First-principles data

According to HSE06 on r2SCAN+rVV10 geometries, a (001)-stacked superlattice of perovskite-structured SrTiO3 and BaTiO3 (1 and 1 cation planes in turn, stress-free) (remark: not checked against measurements) has an energy relative to 0.5 perovskite SrTiO3 + 0.5 perovskite BaTiO3 of 13.5 meV per formula unit.